Simulation summary

Eu2Bi3 in Immm
functional: r²SCAN
N(E) within ~0.2 eV of EF: 1.463 states/eV per atom
DOS spin polarization near EF: 76.60 %
G_VRH: 21.63 GPa
Hill-averaged Young's modulus: 55.13 GPa
maximum local spin moment: 6.889 μ_B
VRH Poisson's ratio: 0.274

TiNbPd2 in P4/mmm
functional: AM05
N(E) within ~0.2 eV of EF: 0.999 states/eV per atom
Fermi velocity averaged over the Fermi surface: 4.166 10⁵ m/s

NbZnI4 in C2/m, on the lattice of NbCdI4
functional: rVV10
N(E) within ~0.2 eV of EF: 0.731 states/eV per atom

AgAl in Cmcm
functional: OFR2
N(E) within ~0.2 eV of EF: 0.244 states/eV per atom

Mg5Y in Cmmm
functional: r²SCAN
N(E) within ~0.2 eV of EF: 0.547 states/eV per atom

In2AlP3 in P-3m1, -3% biaxial strain in the (0001) plane, other dimensions held
functional: HSE06
N(E) within ~0.2 eV of EF: 0.355 states/eV per atom

Cu3Co in Pmmm
functional: r²SCAN-L
N(E) within ~0.2 eV of EF: 0.720 states/eV per atom
Fermi velocity averaged over the Fermi surface: 3.296 10⁵ m/s
DOS spin polarization near EF: -58.17 %
maximum local spin moment: 1.671 μ_B

MgPSe in Pmn2_1
functional: LDA
N(E) within ~0.2 eV of EF: 0.357 states/eV per atom

SrCa2Ga4 in Immm, +3.6% biaxial strain in the (001) plane
functional: HSEsol
N(E) within ~0.2 eV of EF: 0.400 states/eV per atom
strain energy: 19.79 meV atom⁻¹
mean in-plane stress σ∥ (positive = tensile): 3.134 GPa

Ta5MoSi2 in P-4m2
functional: r²SCAN+SOC
N(E) within ~0.2 eV of EF: 0.830 states/eV per atom

HfTaNbC3 in P3m1, -1.2% biaxial strain in the (11-20) plane
functional: HSE06
N(E) within ~0.2 eV of EF: 0.208 states/eV per atom

BaPt4Cd in F-43m, +2% biaxial strain in the (001) plane, other dimensions held
functional: r²SCAN+SOC
N(E) within ~0.2 eV of EF: 0.768 states/eV per atom
strain energy: 13.60 meV atom⁻¹
mean in-plane stress σ∥ (positive = tensile): 5.287 GPa

B2NAs in R3m
functional: GFN1-xTB (tight binding)
N(E) within ~0.2 eV of EF: 0.029 states/eV per atom

ZrNb2Mo3 in P4/mmm
functional: r²SCAN+SOC
N(E) within ~0.2 eV of EF: 1.001 states/eV per atom

MgPt2In in P4/mmm
functional: vdW-DF-cx
N(E) within ~0.2 eV of EF: 0.256 states/eV per atom
Fermi velocity averaged over the Fermi surface: 9.942 10⁵ m/s

C40 VSi2 in P6222, +2.4% uniaxial strain along [11-20]
functional: OFR2
N(E) within ~0.2 eV of EF: 0.550 states/eV per atom
strain energy: 7.498 meV atom⁻¹
longitudinal stress in uniaxial tension (+) or compression (−): 8.218 GPa

NiAgPb4 in P4/mmm
functional: PBEsol
N(E) within ~0.2 eV of EF: 0.537 states/eV per atom

Nb4N3 in Cmmm
functional: r²SCAN
N(E) within ~0.2 eV of EF: 0.477 states/eV per atom

MgRhCuGa in F-43m, on the lattice of MgRhPdGa
functional: optB88-vdW
N(E) within ~0.2 eV of EF: 0.461 states/eV per atom
Fermi velocity averaged over the Fermi surface: 7.141 10⁵ m/s

MgScPtAg in F-43m
functional: AM05
N(E) within ~0.2 eV of EF: 0.584 states/eV per atom
Fermi velocity averaged over the Fermi surface: 6.063 10⁵ m/s

WNbSiGe in Pmm2
functional: r²SCAN
N(E) within ~0.2 eV of EF: 0.525 states/eV per atom

Ti4CuAl3 in P4/mmm
functional: PBEsol
N(E) within ~0.2 eV of EF: 0.809 states/eV per atom
G_VRH: 71.41 GPa
Hill-averaged Young's modulus: 180.0 GPa
second-order elastic constant C11: 198.9 GPa
second-order elastic constant C12: 77.17 GPa
second-order elastic constant C13: 97.92 GPa

B20 PtAl in P2_13, +1.2% uniaxial strain along [111]
functional: r²SCAN-L
N(E) within ~0.2 eV of EF: 0.222 states/eV per atom
strain energy: 1.228 meV atom⁻¹
longitudinal stress in uniaxial tension (+) or compression (−): 2.296 GPa

Zr4CN in Cmmm, +1% biaxial strain in the (010) plane
functional: r²SCAN
N(E) within ~0.2 eV of EF: 0.544 states/eV per atom
strain energy: 3.697 meV atom⁻¹
mean in-plane stress σ∥ (positive = tensile): 3.539 GPa